Simulation summary

| Formula | Case | Functional | Remark | Result |
|---|---|---|---|---|
| pristine Ru(0001) | reaction 2 PC8H18O3* → P2C16H34O5* + H2O* at a full inhibitor layer of octylphosphonic acid (bound by OctPO3H2 → PC8H18O3* + ½ H2; 5.7 per nm²), 1.57 nm² periodic slab model | r²SCAN+rVV10 | this method missed its lab check on layers' densities and losses; the reference surface relaxed to a lower form | activation barrier 1.99 eV |
| pristine Cu(100) | reaction HfCp(NMe2)3 → Hf(C5H5)(NMe2)2* + NMe2* (HfCp(NMe2)3 = (cyclopentadienyl)tris(dimethylamido)hafnium), 1.01 nm² periodic slab model | r²SCAN+rVV10 | this method missed its lab check on barriers; crowded by its periodic images; the adsorbed molecule has a nearly broken bond | activation barrier (from the adsorbed state) 0.72 eV |
| amorphous MoO3 with 4.1 OH per nm² (a model of molybdenum's native oxide), carrying the product of Ru(chd)(CO)3 → Ru(chd)(CO)2* + CO | reaction Ru(chd)(CO)2* + H2 → RuH(CO)2(chd·H)*, 1.46 nm² cell | rev-vdW-DF2//r²SCAN+rVV10 | not checked against measurements; its electronic state is in doubt; one patch of a glass that a learned potential made; the precursor's own reaction is doubtful | activation barrier (from the adsorbed state) 0.66 eV; transition-state energy (relative to the separated reactants) 0.61 eV |
| Si(100)-(2×1), with one OH and one H on each dimer, and every OH on the same side of the row | reaction O-[C3H9Si]* + MoCl5 → O-MoCl4* + [C3H9Si]Cl at a full inhibitor layer of (dimethylamino)trimethylsilane (bound by SiMe3(NMe2) + H* → SiC3H9* + C2H7N; 3.4 per nm²), less one molecule per cell,, 1.18 nm² cell | HSE06-D3(BJ)//r²SCAN+rVV10 | not checked against measurements; an electron may have moved between the precursor and the surface; an unconfirmed saddle; its electronic state is in doubt | activation barrier (from the adsorbed state) 2.20 eV |
| Si0.5Ge0.5(100)-(2×1), with one Cl on each dimer atom | reaction Cl* + Si3H8 → SiH3* + SiH2(SiH3)Cl, 1.22 nm² cell | optB88-vdW//r²SCAN+rVV10 | r2SCAN+rVV10 missed its lab check on barriers; a lower path may exist; one random arrangement of the alloy | activation barrier (from the adsorbed state) 1.78 eV; transition-state energy (relative to the separated reactants) 1.32 eV |
| TiN(111) with 1 ML of O in the next N positions and H on 1/3 of the O, holding the O-WF$_5$* left by O-H* + WF$_6$ → O-WF$_5$* + HF | reaction WF5* + H2 → WHF4* + HF, 0.93 nm² periodic slab model | optB88-vdW//r²SCAN+rVV10 | not checked against measurements | activation barrier (from the adsorbed state) 1.99 eV; transition-state energy (relative to the separated reactants) 1.86 eV; reaction energy (from the separated reactants to the adsorbed products) 1.29 eV; reaction energy (from the separated reactants to the separated products) 1.41 eV; desorption energy of the gaseous product 0.12 eV |
| a-Ta$_2$O$_5$ at 4.7 OH nm⁻² with surface-bound O-Mo(PhEt)(PhEt·H)* from the bis(ethylbenzene)molybdenum + O-H* step that moves H onto a PhEt ring | reaction Mo(PhEt)(PhEt·H)* + H2 → MoH(PhEt)(PhEt·H)* + H* (with that H on an atom that held the fragment), 1.27 nm² periodic slab model | HSE06-D3(BJ)//r²SCAN+rVV10 | not checked against measurements; a higher saddle may lie on the way; a lower path may exist; includes a rearrangement of the surface; its electronic state is in doubt; one patch of a glass that a learned potential made; the adsorbed and transition states count from slightly different forms of the surface; the precursor's own reaction is doubtful; the reference surface isn't in its lowest form; the slab has a lower form; the surface rearranged as it relaxed | activation barrier (from the adsorbed state) 1.29 eV |
| amorphous HfO$_2$ surface bearing 6.7 OH groups per nm² | reaction CoCp2 → Co(C5H5)* + C5H5* (CoCp2 = bis(cyclopentadienyl)cobalt), 1.19 nm² periodic slab model | optB88-vdW//r²SCAN+rVV10 | r2SCAN+rVV10 missed its lab check on barriers; a lower path may exist; a spin crossing wasn't calculated; a structure isn't fully relaxed; its electronic state is in doubt; one patch of a glass that a learned potential made; the path was followed in a higher electronic state; the saddle covers only part of the step | activation barrier (from the adsorbed state) 1.97 eV; transition-state energy (relative to the separated reactants) 0.81 eV |
| Ge(100)-(2×1):H with one H per dimer atom | reaction B2H6 → B2H5* + H* (with further changes of bonds), 1.28 nm² periodic slab model | r²SCAN+rVV10 | this method missed its lab check on barriers; a lower path may exist | activation barrier (from the adsorbed state) 2.96 eV; transition-state energy (relative to the separated reactants) 2.76 eV |
| pristine Pt(111) | reaction Ru(acac)2(CO)2 → C12H13O6Ru* + H* (by C-H scission; Ru(acac)2(CO)2 = bis(acetylacetonato)dicarbonylruthenium), 1.67 nm² periodic slab model | optB88-vdW//r²SCAN+rVV10 | r2SCAN+rVV10 missed its lab check on barriers; the adsorbed molecule has a nearly broken bond | activation barrier (from the adsorbed state) 0.98 eV |
| 4H-SiC(0001), with one OH on each top Si atom | reaction O-H* + Hf(NEtMe)4 → O-Hf(NEtMe)3* + HNEtMe (Hf(NEtMe)4 = tetrakis(ethylmethylamido)hafnium), 1.80 nm² cell | HSE06-D3(BJ)//r²SCAN+rVV10 | r2SCAN+rVV10 missed its lab check on barriers; on the hexagonally stacked one of this polytype's two terraces | activation barrier (from the adsorbed state) 0.17 eV; transition-state energy (relative to the separated reactants) -0.69 eV |
| disordered RuO2 layer on Ru(0001), with 3.8 OH per nm² (a model of ruthenium's native oxide) | reaction [C4H9S]* + MoCl5 → Cl* + [C4H9S]MoCl4 at a full inhibitor layer of butanethiol (bound by BuSH + OH* → C4H9S* + H2O; 3.8 per nm²), 1.57 nm² cell | r²SCAN+rVV10 | not checked against measurements; an unconfirmed saddle; one patch of a glass that a learned potential made; the adsorbed precursor is ionized, so this holds only at about one per cell | activation barrier (from the adsorbed state) 0.41 eV |